DFT results

According to PBEsol on r2SCAN geometries, Cr impurity in hexagonal MoP (P-6m2, no. 187) (chemical potentials bounded by the elemental phases or spontaneous vacancy formation, competing compounds not considered) (remark: the same calculation in r2SCAN missed its lab check) has a Mo-rich equilibrium activation enthalpy of diffusion via V_Mo, with its most stable site as the zero of energy of 6.49 eV and an activation energy for Mo-vacancy-mediated diffusion at equilibrium under P-rich conditions, referenced to the most stable site of 4.97 eV.